First-principles data

Sr3Y4O9 [R3, rhombohedral] was studied in MACE-MPA-0 (machine-learned potential) (remark: without LO-TO splitting), where its top zone-centre optical mode equals 618 cm-1.
AuAgCo2In2 [P3m1] was studied in PET-OMat-S (machine-learned potential) (remark: without LO-TO splitting), where its top zone-centre optical mode equals 178 cm-1.